With PBEsol, we obtain for ZrSe [P63/mmc] an atomic volume of 19 A^3/atom.